BCl3 adsorbed on the clean NiSi(010) surface, indexed in the Pnma setting with b shortest, coverage 0.89 per nm², intact by r²SCAN+rVV10 (remark: not checked against measurements; the thin slab distorts; the surface is metastable, as it has a lower form; at best metastable, as a reacted form is lower in r2SCAN+rVV10) -> E_ad (negative values indicate attraction to the surface) -1.64 eV
TiCl4 on AlN(0001) with 0.75 F per top Al atom, coverage 1.00 per nm², intact by ωB97M-V//r²SCAN+rVV10 (remark: not checked against measurements; the slab has an unscreened polarization field; a bond of the surface opens) -> E_ad (negative values indicate attraction to the surface) -2.61 eV